Simulation summary

scalar-relativistic r²SCAN gives an isolated system of one neutral indium atom and one neutral cesium atom (lowest electronic state found) a splitting between the two lowest-energy electron configurations found (R = 0.35 Å) of 0.77 eV, a splitting between the two lowest-energy electron configurations found (R = 0.45 Å) of 1 eV, a splitting between the two lowest-energy electron configurations found (R = 0.6 Å) of 0.31 eV, a splitting between the two lowest-energy electron configurations found (R = 0.7 Å) of 0.02 eV, a splitting between the two lowest-energy electron configurations found (R = 0.8 Å) of 0.04 eV and a splitting between the two lowest-energy electron configurations found (R = 0.9 Å) of 0.03 eV.

scalar-relativistic r²SCAN gives an isolated system of one neutral vanadium atom and one neutral lutetium atom (lowest electronic state found) a splitting between the two lowest-energy electron configurations found (R = 2 Å) of 0.06 eV and a splitting between the two lowest-energy electron configurations found (R = 2.2 Å) of 0.44 eV.

scalar-relativistic r²SCAN predicts that an isolated pair of neutral Ar and Ta atoms (lowest electronic state found) has a splitting between the two lowest-energy electron configurations found (R = 1 Å) of 0.66 eV, a splitting between the two lowest-energy electron configurations found (R = 1.1 Å) of 0.81 eV, a splitting between the two lowest-energy electron configurations found (R = 1.2 Å) of 0.20 eV, a splitting between the two lowest-energy electron configurations found (R = 1.3 Å) of 0.27 eV, a splitting between the two lowest-energy electron configurations found (R = 1.4 Å) of 0.55 eV and a splitting between the two lowest-energy electron configurations found (R = 1.5 Å) of 0.28 eV.

scalar-relativistic r²SCAN predicts that a homonuclear pair of neutral molybdenum atoms in isolation (lowest electronic state found) has a splitting between the two lowest-energy electron configurations found (R = 1.4 Å) of 0.59 eV, a splitting between the two lowest-energy electron configurations found (R = 1.5 Å) of 0.67 eV and a splitting between the two lowest-energy electron configurations found (R = 1.6 Å) of 0.81 eV.

scalar-relativistic r²SCAN predicts that an isolated pair of neutral Na and Lu atoms (lowest electronic state found) has a splitting between the two lowest-energy electron configurations found (R = 1.8 Å) of 0.55 eV, a splitting between the two lowest-energy electron configurations found (R = 2 Å) of 0.54 eV, a splitting between the two lowest-energy electron configurations found (R = 2.2 Å) of 0.44 eV, a splitting between the two lowest-energy electron configurations found (R = 2.4 Å) of 0.25 eV, a splitting between the two lowest-energy electron configurations found (R = 2.6 Å) of 0.03 eV and a splitting between the two lowest-energy electron configurations found (R = 2.8 Å) of 0.19 eV.

scalar-relativistic r²SCAN predicts that an isolated pair of neutral Y and Tl atoms (lowest electronic state found) has a splitting between the two lowest-energy electron configurations found (R = 0.9 Å) of 0.40 eV, a splitting between the two lowest-energy electron configurations found (R = 1 Å) of 0.23 eV, a splitting between the two lowest-energy electron configurations found (R = 1.2 Å) of 0.07 eV, a splitting between the two lowest-energy electron configurations found (R = 1.3 Å) of 0.11 eV, a splitting between the two lowest-energy electron configurations found (R = 1.4 Å) of 0.07 eV and a splitting between the two lowest-energy electron configurations found (R = 1.5 Å) of 0.04 eV.

scalar-relativistic r²SCAN gives an isolated system of one neutral cobalt atom and one neutral lanthanum atom (lowest electronic state found) a splitting between the two lowest-energy electron configurations found (R = 1.1 Å) of 0.98 eV, a splitting between the two lowest-energy electron configurations found (R = 1.2 Å) of 0.75 eV, a splitting between the two lowest-energy electron configurations found (R = 1.3 Å) of 0.62 eV, a splitting between the two lowest-energy electron configurations found (R = 1.4 Å) of 0.59 eV, a splitting between the two lowest-energy electron configurations found (R = 1.5 Å) of 0.60 eV and a splitting between the two lowest-energy electron configurations found (R = 1.6 Å) of 0.61 eV.

scalar-relativistic r²SCAN predicts that an isolated system of one neutral chlorine atom and one neutral lutetium atom (lowest electronic state found) has a splitting between the two lowest-energy electron configurations found (R = 1.4 Å) of 0.79 eV.

scalar-relativistic r²SCAN gives an isolated system of one neutral silver atom and one neutral tin atom (lowest electronic state found) a splitting between the two lowest-energy electron configurations found (R = 2.2 Å) of 0.65 eV and a splitting between the two lowest-energy electron configurations found (R = 2.4 Å) of 0.72 eV.

scalar-relativistic r²SCAN gives an isolated system of one neutral potassium atom and one neutral rhenium atom (lowest electronic state found) a splitting between the two lowest-energy electron configurations found (R = 0.9 Å) of 0.37 eV, a splitting between the two lowest-energy electron configurations found (R = 1.2 Å) of 0.88 eV, a splitting between the two lowest-energy electron configurations found (R = 1.3 Å) of 0.19 eV, a splitting between the two lowest-energy electron configurations found (R = 1.5 Å) of 0.04 eV, a splitting between the two lowest-energy electron configurations found (R = 1.6 Å) of 0.33 eV and a splitting between the two lowest-energy electron configurations found (R = 1.8 Å) of 0.53 eV.

scalar-relativistic r²SCAN predicts that an isolated system of one neutral xenon atom and one neutral rhenium atom (lowest electronic state found) has a splitting between the two lowest-energy electron configurations found (R = 0.4 Å) of 0.22 eV, a splitting between the two lowest-energy electron configurations found (R = 0.5 Å) of 0.12 eV, a splitting between the two lowest-energy electron configurations found (R = 0.7 Å) of 0.06 eV, a splitting between the two lowest-energy electron configurations found (R = 1.2 Å) of 0.18 eV, a splitting between the two lowest-energy electron configurations found (R = 1.3 Å) of 0.25 eV and a splitting between the two lowest-energy electron configurations found (R = 1.4 Å) of 0.01 eV.

scalar-relativistic r²SCAN gives an isolated system of one neutral beryllium atom and one neutral tungsten atom (lowest electronic state found) a splitting between the two lowest-energy electron configurations found (R = 1 Å) of 0.79 eV, a splitting between the two lowest-energy electron configurations found (R = 1.1 Å) of 0.66 eV, a splitting between the two lowest-energy electron configurations found (R = 1.2 Å) of 0.02 eV, a splitting between the two lowest-energy electron configurations found (R = 1.3 Å) of 0.61 eV, a splitting between the two lowest-energy electron configurations found (R = 1.5 Å) of 0.60 eV and a splitting between the two lowest-energy electron configurations found (R = 1.6 Å) of 0.33 eV.

scalar-relativistic r²SCAN predicts that an isolated system of one neutral chlorine atom and one neutral barium atom (lowest electronic state found) has a splitting between the two lowest-energy electron configurations found (R = 0.25 Å) of 0.20 eV, a splitting between the two lowest-energy electron configurations found (R = 0.3 Å) of 0.22 eV, a splitting between the two lowest-energy electron configurations found (R = 0.35 Å) of 0.34 eV, a splitting between the two lowest-energy electron configurations found (R = 1 Å) of 0.35 eV, a splitting between the two lowest-energy electron configurations found (R = 1.1 Å) of 0.06 eV and a splitting between the two lowest-energy electron configurations found (R = 1.2 Å) of 0.80 eV.

scalar-relativistic r²SCAN predicts that an isolated system of one neutral manganese atom and one neutral platinum atom (lowest electronic state found) has a splitting between the two lowest-energy electron configurations found (R = 0.3 Å) of 0.46 eV, a splitting between the two lowest-energy electron configurations found (R = 0.35 Å) of 0.60 eV, a splitting between the two lowest-energy electron configurations found (R = 0.4 Å) of 0.43 eV, a splitting between the two lowest-energy electron configurations found (R = 0.45 Å) of 0.71 eV, a splitting between the two lowest-energy electron configurations found (R = 0.5 Å) of 0.78 eV and a splitting between the two lowest-energy electron configurations found (R = 0.6 Å) of 0.56 eV.

scalar-relativistic r²SCAN gives an isolated system of one neutral fluorine atom and one neutral lutetium atom (lowest electronic state found) a splitting between the two lowest-energy electron configurations found (R = 0.8 Å) of 0.07 eV, a splitting between the two lowest-energy electron configurations found (R = 0.9 Å) of 0.88 eV, a splitting between the two lowest-energy electron configurations found (R = 1 Å) of 0.26 eV and a splitting between the two lowest-energy electron configurations found (R = 1.1 Å) of 0.97 eV.

scalar-relativistic r²SCAN gives an isolated pair of neutral Be and Al atoms (lowest electronic state found) a splitting between the two lowest-energy electron configurations found (R = 0.6 Å) of 0.77 eV, a splitting between the two lowest-energy electron configurations found (R = 0.7 Å) of 0.29 eV, a splitting between the two lowest-energy electron configurations found (R = 0.8 Å) of 0.06 eV, a splitting between the two lowest-energy electron configurations found (R = 0.9 Å) of 0.04 eV, a splitting between the two lowest-energy electron configurations found (R = 1 Å) of 0.17 eV and a splitting between the two lowest-energy electron configurations found (R = 1.1 Å) of 0.40 eV.

scalar-relativistic r²SCAN predicts that an isolated system of one neutral carbon atom and one neutral iron atom (lowest electronic state found) has a splitting between the two lowest-energy electron configurations found (R = 0.35 Å) of 0.14 eV, a splitting between the two lowest-energy electron configurations found (R = 0.4 Å) of 0.03 eV, a splitting between the two lowest-energy electron configurations found (R = 0.45 Å) of 0.08 eV, a splitting between the two lowest-energy electron configurations found (R = 0.5 Å) of 0.17 eV, a splitting between the two lowest-energy electron configurations found (R = 0.6 Å) of 0.66 eV and a splitting between the two lowest-energy electron configurations found (R = 0.7 Å) of 0.74 eV.

scalar-relativistic r²SCAN predicts that an isolated system of one neutral tin atom and one neutral iodine atom (lowest electronic state found) has a splitting between the two lowest-energy electron configurations found (R = 0.35 Å) of 0.12 eV, a splitting between the two lowest-energy electron configurations found (R = 0.4 Å) of 0.77 eV, a splitting between the two lowest-energy electron configurations found (R = 0.6 Å) of 0.64 eV, a splitting between the two lowest-energy electron configurations found (R = 0.7 Å) of 0.25 eV, a splitting between the two lowest-energy electron configurations found (R = 0.8 Å) of 0.02 eV and a splitting between the two lowest-energy electron configurations found (R = 0.9 Å) of 0.04 eV.

scalar-relativistic r²SCAN predicts that an isolated pair of neutral Be atoms (lowest electronic state found) has a splitting between the two lowest-energy electron configurations found (R = 0.5 Å) of 0.94 eV, a splitting between the two lowest-energy electron configurations found (R = 0.6 Å) of 0.76 eV, a splitting between the two lowest-energy electron configurations found (R = 0.7 Å) of 0.78 eV, a splitting between the two lowest-energy electron configurations found (R = 0.8 Å) of 0.98 eV, a splitting between the two lowest-energy electron configurations found (R = 1.2 Å) of 0.99 eV and a splitting between the two lowest-energy electron configurations found (R = 1.3 Å) of 0.44 eV.

scalar-relativistic r²SCAN predicts that an isolated system of one neutral scandium atom and one neutral tellurium atom (lowest electronic state found) has a splitting between the two lowest-energy electron configurations found (R = 1.4 Å) of 0.20 eV, a splitting between the two lowest-energy electron configurations found (R = 1.5 Å) of 0.11 eV, a splitting between the two lowest-energy electron configurations found (R = 1.6 Å) of 0.36 eV, a splitting between the two lowest-energy electron configurations found (R = 1.8 Å) of 0.94 eV, a splitting between the two lowest-energy electron configurations found (R = 2 Å) of 0.93 eV and a splitting between the two lowest-energy electron configurations found (R = 2.2 Å) of 0.79 eV.

scalar-relativistic r²SCAN predicts that an isolated system of one neutral potassium atom and one neutral gold atom (lowest electronic state found) has a splitting between the two lowest-energy electron configurations found (R = 0.3 Å) of 0.83 eV, a splitting between the two lowest-energy electron configurations found (R = 0.35 Å) of 0.33 eV, a splitting between the two lowest-energy electron configurations found (R = 0.4 Å) of 0.64 eV, a splitting between the two lowest-energy electron configurations found (R = 0.5 Å) of 0.03 eV and a splitting between the two lowest-energy electron configurations found (R = 0.6 Å) of 0.23 eV.

scalar-relativistic r²SCAN gives an isolated system of one neutral calcium atom and one neutral lutetium atom (lowest electronic state found) a splitting between the two lowest-energy electron configurations found (R = 1.5 Å) of 0.68 eV, a splitting between the two lowest-energy electron configurations found (R = 1.6 Å) of 0.67 eV, a splitting between the two lowest-energy electron configurations found (R = 1.8 Å) of 0.11 eV, a splitting between the two lowest-energy electron configurations found (R = 2 Å) of 0.24 eV, a splitting between the two lowest-energy electron configurations found (R = 2.2 Å) of 0.41 eV and a splitting between the two lowest-energy electron configurations found (R = 2.4 Å) of 0.62 eV.

scalar-relativistic r²SCAN gives an isolated pair of neutral Na and Nb atoms (lowest electronic state found) a splitting between the two lowest-energy electron configurations found (R = 0.7 Å) of 0.90 eV, a splitting between the two lowest-energy electron configurations found (R = 1.1 Å) of 0.12 eV, a splitting between the two lowest-energy electron configurations found (R = 1.6 Å) of 0.94 eV, a splitting between the two lowest-energy electron configurations found (R = 1.8 Å) of 0.16 eV, a splitting between the two lowest-energy electron configurations found (R = 2 Å) of 0.22 eV and a splitting between the two lowest-energy electron configurations found (R = 2.2 Å) of 0.16 eV.

scalar-relativistic r²SCAN predicts that an isolated system of one neutral rhodium atom and one neutral rhenium atom (lowest electronic state found) has a splitting between the two lowest-energy electron configurations found (R = 1 Å) of 0.26 eV, a splitting between the two lowest-energy electron configurations found (R = 1.1 Å) of 0.08 eV, a splitting between the two lowest-energy electron configurations found (R = 1.2 Å) of 0.25 eV, a splitting between the two lowest-energy electron configurations found (R = 1.3 Å) of 0.65 eV, a splitting between the two lowest-energy electron configurations found (R = 1.4 Å) of 0.17 eV and a splitting between the two lowest-energy electron configurations found (R = 1.5 Å) of 0.17 eV.